| crystal | symmetry | case | functional | result |
|---|---|---|---|---|
| Nb3S | C2 | - | r2SCAN+SOC | density of states within about 0.4 eV of the Fermi level 0.581 states/eV per atom |
| FePd₅ (010) surface | Cmmm | 17.2 Å thick | PBEsol | surface energy 1.80 J/m2 |
| In₃Al₂P₂As₃ | Imm2 | point defect Asᵢ×, 30-atom simulation cell, with respect to the elemental phases | r2SCAN | formation energy 3.00 eV |
| Sn₂Ge₃ | Cm | - | r2SCAN+D3(BJ) | density of states within about 0.4 eV of the Fermi level 0.042 states/eV per atom |